With HSE06, we obtain for Na₃Hg₆Sn₄F₂₃ (P1) a calculated smallest direct gap of 3.37 eV.

With PBEsol, we obtain for MgRh₆Ir (Fm3̄m) (wavelength: 633, thickness: 10) a lowest principal plasma energy of 7.15 eV, a principal plasma energy ratio ħω_p,mid/ħω_p,max of 1, an optical reflectivity at a wavelength of 633 nm of 83 %, a plasmonic quality factor −ε_1/ε_2 at 633 nm of 1.39, a lightness L* of 92 and a color coordinate a* of 0.00.

Calculations on Mo₂BC (Cmcm) with r2SCAN yield a magnetic moment of 0.00 μB per atom.

Calculations on Bi₄TeS₂ (R3̄m) with rev-vdW-DF2 yield an E_f of -0.21 eV/atom.